{"formula": "Ge2Te3(01-18) slab", "sg": "No. 166", "xc": "PBEsol", "surface energy γ [J/m^2]": 0.25}
{"formula": "LiGeNbO5(10-1) slab", "sg": "No. 14", "xc": "r2SCAN+rVV10", "surface energy γ [J/m^2]": 1.08}
{"formula": "Ni3Pt13", "sg": "Amm2", "case": "(122) surface", "xc": "r²SCAN", "surface energy γ [J/m^2]": 1.87}
{"formula": "potassium aluminum tin phosphide (KAl3SnP4)", "sg": "No. 156", "case": "(0001)-oriented surface", "xc": "r2SCAN+rVV10", "remark": "may be polar", "surface energy γ [J/m^2]": 0.54}
{"formula": "bismuth sulfide (Bi2S3)", "sg": "No. 166", "case": "(0001)-oriented surface", "xc": "r2SCAN+rVV10", "surface energy γ [J/m^2]": 0.14}
{"formula": "Al2Be3GeSe4(11-2) slab", "sg": "No. 5", "xc": "r2SCAN+rVV10", "surface energy γ [J/m^2]": 0.78}
{"formula": "Pd3S2", "sg": "R32", "case": "(10-14) surface", "xc": "r²SCAN", "surface energy γ [J/m^2]": 0.62}
{"formula": "CuPN2(101) slab", "sg": "No. 122", "xc": "r2SCAN+rVV10", "remark": "may be polar", "surface energy γ [J/m^2]": 2.04}
{"formula": "B2 InPd(221) slab", "xc": "PBEsol", "surface energy γ [J/m^2]": 1.12}
{"formula": "NF3(41-50) slab", "sg": "No. 160", "xc": "r2SCAN+rVV10", "surface energy γ [J/m^2]": 0.08}
{"formula": "silver copper gallium selenide (AgCuGa2Se4)", "sg": "No. 82", "case": "(121)-oriented surface", "xc": "r²SCAN", "surface energy γ [J/m^2]": 0.49}
{"formula": "ordered Mg0.625Zn0.375Se2(01-12) slab", "sg": "No. 148", "xc": "r2SCAN+rVV10", "surface energy γ [J/m^2]": 0.49}